crystal  system  theory  remark  result
(2×1)-reconstructed Si(100) surface with one Si–OH and one Si–H per dimer, all Si–OH on the same side of the row  surface Si atom (bonded to 3 Si, and to Si of the adsorbate; 1.6 Å below the adsorbate-free surface's top heavy atom) beside reacted SiF2 (turned into F2HOSi (with OH from the slab, on Si)), adsorbed at a surface density of 0.85 × 10¹⁴ per cm²  PBEsol ΔSCF on r2SCAN+rVV10 geometries  its lab check passed, but had no case like this; the surface is metastable, as it has a lower form; other products may be lower  Si 2p3/2 binding energy (referenced to the vacuum level of the adsorbate-free surface, calibrated to one measured line) 103.83 eV; ΔBE(Si 2p3/2) vs. the substrate peak 0.12 eV
bare β-Si3N4(10-10)  surface Si atom (bonded to 3 N; 0.1 Å below the adsorbate-free surface's top heavy atom; one of 2 alike) beside intact adsorbed CO, coverage 0.76 per nm²  PBEsol ΔSCF on r2SCAN+rVV10 geometries  its lab check passed, but had no case like this; a bond of the surface opens; less sure, as electrons probably drifted into a level that the hole pulls down  Si 2p3/2 binding energy (referenced to the vacuum level of the adsorbate-free surface, calibrated to one measured line) 107.61 eV; ΔBE(Si 2p3/2) vs. the substrate peak 0.34 eV
hydroxyl-covered α-Al2O3(0001) bearing 5.1 bridging and 5.1 terminal OH per nm²  Si atom (in C3H9Si; bonded to 3 C, and to O of the surface) of reacted SiMe3Cl (split into C3H9Si (on O) and Cl (on Al)), adsorbed at a surface density of 0.73 × 10¹⁴ per cm²  r2SCAN ΔSCF on r2SCAN+rVV10 geometries  its lab check passed, but had no case like this; other products may be lower  Si 2p3/2 binding energy (referenced to the vacuum level of the adsorbate-free surface, calibrated to one measured line) 107.42 eV
bare cubic TaN(100), distorted  Si atom (in ClSi; bonded to Cl, and to 2 N of the surface) of reacted SiCl2 (split into ClSi (on N and Ta) and Cl (on Ta)), coverage 0.65 per nm²  r2SCAN ΔSCF on r2SCAN+rVV10 geometries  its lab check passed, but had no case like this; the thin slab distorts; the surface is metastable, as it has a lower form; includes a rearrangement of the slab; the slab is probably too thin, so it may be 0.4 eV off; other products may be lower  Si 2p3/2 BE (vs. E_F, one-point calibration to experiment) 100.51 eV
clean 4H-SiC (11-20)  surface Si atom (bonded to 3 C, and to O of the adsorbate; level with the adsorbate-free surface's top heavy atom) beside reacted EtOH (split into C2H5O (on Si) and H (on C)), adsorbed at a surface density of 0.93 × 10¹⁴ per cm²  HSE06 ΔSCF on r2SCAN+rVV10 geometries  other products may be lower  Si 2p3/2 binding energy (referenced to the vacuum level of the adsorbate-free surface, calibrated to one measured line) 105.35 eV; ΔBE(Si 2p3/2) vs. the substrate peak -0.21 eV
hydroxylated α-cristobalite SiO2(101) (single silanols, 4.9 OH/nm²)  Si atom (in C4H13N2O3Si; bonded to O and 2 N, and to O of the surface) of the adsorbed product of the step O-SiH(NMe2)2* + O3 → O-Si(NMe2)2(OOOH)* (earlier: SiH(NMe2)3 binds at O-H and loses NMe2 as HNMe2), adsorbed at a surface density of 0.61 × 10¹⁴ per cm²  r2SCAN ΔSCF on r2SCAN+rVV10 geometries  its lab check passed, but had no case like this; the product may have lower forms  Si 2p3/2 binding energy (referenced to the vacuum level of the adsorbate-free surface, calibrated to one measured line) 107.77 eV; ΔBE(Si 2p3/2) vs. the substrate peak -0.87 eV; initial-state contribution to the Si 2p3/2 core-level shift relative to the substrate peak -0.60 eV; final-state term of ΔE_B(Si 2p3/2) relative to the substrate peak -0.27 eV
clean AlN(10-10)  Si atom (in Cl4Si2; bonded to 2 Cl and Si, and to N of the surface; one of 2 alike) of reacted Si2Cl6 (split into Cl4Si2 (on Al and N) and 2 × Cl (on Al)), adsorbed at a surface density of 1.08 × 10¹⁴ per cm²  PBEsol ΔSCF on r2SCAN+rVV10 geometries  its lab check passed, but had no case like this; other products may be lower  Si 2p3/2 binding energy (referenced to the vacuum level of the adsorbate-free surface, calibrated to one measured line) 107.42 eV
bare NiSi (010) substrate (Pnma axes, b < a, c)  surface Si atom (bonded to 3 Ni and Si, and to Si of the adsorbate; 0.5 Å above the adsorbate-free surface's top heavy atom) beside intact adsorbed SiH2, adsorbed at a surface density of 0.89 × 10¹⁴ per cm²  r2SCAN ΔSCF on r2SCAN+rVV10 geometries  its lab check passed, but had no case like this; the thin slab distorts; the surface is metastable, as it has a lower form; at best metastable, as a reacted form is lower; a bond of the surface opens  Si 2p3/2 BE (vs. E_F, one-point calibration to experiment) 99.13 eV; ΔBE(Si 2p3/2) vs. the substrate peak -0.44 eV; initial-state contribution to the Si 2p3/2 core-level shift relative to the substrate peak -0.29 eV; final-state term of ΔE_B(Si 2p3/2) relative to the substrate peak -0.15 eV
amorphous Si2N2O terminated with 1.7 NH2, 3.4 OH and 3.4 NH per nm²  surface Si atom (bonded to O and 2 N, and to O of the adsorbate; 1.5 Å below the adsorbate-free surface's top heavy atom) beside reacted O2 (split into O (on N) and O (on Si)), adsorbed at a surface density of 0.85 × 10¹⁴ per cm²  PBEsol ΔSCF on r2SCAN+rVV10 geometries  its lab check passed, but had no case like this; one small patch, and a learned potential made the glass; the surface is metastable, as it has a lower form; other products may be lower  Si 2p3/2 binding energy (referenced to the vacuum level of the adsorbate-free surface, calibrated to one measured line) 106.17 eV; ΔBE(Si 2p3/2) vs. the substrate peak -0.29 eV
bare (-111) surface of monoclinic HfO2  Si atom (bonded to 3 H and N; one of 2 alike) of intact adsorbed trisilylamine, adsorbed at a surface density of 0.76 × 10¹⁴ per cm²  HSE06 ΔSCF on r2SCAN+rVV10 geometries  its lab check passed, but had no case like this; at best metastable, as a reacted form is lower  Si 2p3/2 binding energy (referenced to the vacuum level of the adsorbate-free surface, calibrated to one measured line) 106.52 eV
Si0.5Ge0.5(100)-(2×1), with one H on each dimer atom  surface Si atom (bonded to 3 Ge, and to W of the adsorbate; 0.1 Å below the adsorbate-free surface's top heavy atom) beside the adsorbed product of the step Si-H* + WF6 → Si-WF5* + HF, coverage 0.82 per nm²  r2SCAN ΔSCF on r2SCAN+rVV10 geometries  its lab check passed, but had no case like this; one random arrangement of the alloy; the product may have lower forms; less sure, as electrons probably drifted into a level that the hole pulls down  Si 2p3/2 binding energy (referenced to the vacuum level of the adsorbate-free surface, calibrated to one measured line) 104.05 eV; ΔBE(Si 2p3/2) vs. the substrate peak 0.10 eV; final-state term of ΔE_B(Si 2p3/2) relative to the substrate peak 0.03 eV
bare (111)-oriented rhodium surface  Si atom (in Cl3Si; bonded to 3 Cl, and to 2 Rh of the surface) of the adsorbed product of the step SiCl4 → SiCl3* + Cl*, adsorbed at a surface density of 1.01 × 10¹⁴ per cm²  PBEsol ΔSCF on r2SCAN+rVV10 geometries  its lab check passed, but had no case like this; the product may have lower forms  Si 2p3/2 BE (vs. E_F, one-point calibration to experiment) 101.39 eV
p(2×2) asymmetric-dimer reconstruction of clean Ge(100)  Si atom (bonded to 3 H and N) of intact adsorbed SiH3(NiPr2), adsorbed at a surface density of 0.78 × 10¹⁴ per cm²  PBEsol ΔSCF on r2SCAN+rVV10 geometries  its lab check passed, but had no case like this  Si 2p3/2 binding energy (referenced to the vacuum level of the adsorbate-free surface, calibrated to one measured line) 105.87 eV
bare (-111) surface of monoclinic ZrO2  Si atom (bonded to H and 3 C) of intact adsorbed SiHMe3, adsorbed at a surface density of 0.75 × 10¹⁴ per cm²  HSE06 ΔSCF on r2SCAN+rVV10 geometries  its lab check passed, but had no case like this; at best metastable, as a reacted form is lower  Si 2p3/2 binding energy (referenced to the vacuum level of the adsorbate-free surface, calibrated to one measured line) 105.96 eV
clean C54 TiSi2(001) surface  surface Si atom (bonded to 2 Si and 3 Ti, and to C of the adsorbate; 0.1 Å below the adsorbate-free surface's top heavy atom) beside intact adsorbed CH2, adsorbed at a surface density of 0.64 × 10¹⁴ per cm²  RPBE ΔSCF on r2SCAN+rVV10 geometries  its lab check passed, but had no case like this; the thin slab distorts; the surface is metastable, as it has a lower form  Si 2p3/2 BE (vs. E_F, one-point calibration to experiment) 99.49 eV; ΔBE(Si 2p3/2) vs. the substrate peak 0.41 eV
(111) facet of In2O3 in the bixbyite structure, hydroxylated to 3.4 bridging OH per nm²  Si atom (in Cl5Si2; bonded to 2 Cl and Si, and to 2 O of the surface) of the adsorbed product of the step O-H* + Si2Cl6 → O-Si(SiCl3)Cl2* + HCl (SiCl3 = trichlorosilyl), adsorbed at a surface density of 0.56 × 10¹⁴ per cm²  PBEsol ΔSCF on r2SCAN+rVV10 geometries  its lab check passed, but had no case like this; the product may have lower forms  Si 2p3/2 binding energy (referenced to the vacuum level of the adsorbate-free surface, calibrated to one measured line) 106.47 eV
GaN(0001) with H2O adsorbed on a quarter of the first-layer Ga atoms and OH on all the others  Si atom (in Cl5Si2; bonded to 2 Cl and Si, and to O of the surface) of the adsorbed product of the step O-H* + Si2Cl6 → O-Si(SiCl3)Cl2* + HCl (SiCl3 = trichlorosilyl), adsorbed at a surface density of 0.95 × 10¹⁴ per cm²  HSE06 ΔSCF on r2SCAN+rVV10 geometries  its lab check passed, but had no case like this; the slab has an unscreened polarization field; the surface is metastable, as it has a lower form; the slab's own field lowers the top's lines by roughly 0.2 eV against the substrate's; the product may have lower forms  Si 2p3/2 binding energy (referenced to the vacuum level of the adsorbate-free surface, calibrated to one measured line) 107.30 eV
(111) surface of iridium with 25% of its fcc hollows occupied by oxygen in a 2×2 superstructure  Si atom (in Br2Si; bonded to 2 Br, and to O and Ir of the surface) of reacted SiBr4 (split into Br2Si (on Ir and O) and 2 × Br (on Ir)), adsorbed at a surface density of 0.98 × 10¹⁴ per cm²  RPBE ΔSCF on r2SCAN+rVV10 geometries  its lab check passed, but had no case like this; other products may be lower  Si 2p3/2 BE (vs. E_F, one-point calibration to experiment) 100.56 eV
hydroxylated wurtzite ZnO(0001) (5.6 bridging OH/nm²)  Si atom (bonded to 3 H and Si, and to O of the surface) of intact adsorbed Si2H6, adsorbed at a surface density of 0.92 × 10¹⁴ per cm²  HSE06 ΔSCF on r2SCAN+rVV10 geometries  its lab check passed, but had no case like this; the slab has an unscreened polarization field; the slab's own field lowers the top's lines by roughly 0.2 eV against the substrate's; at best metastable, as a reacted form is lower; a bond of the surface opens  Si 2p3/2 binding energy (referenced to the vacuum level of the adsorbate-free surface, calibrated to one measured line) 104.30 eV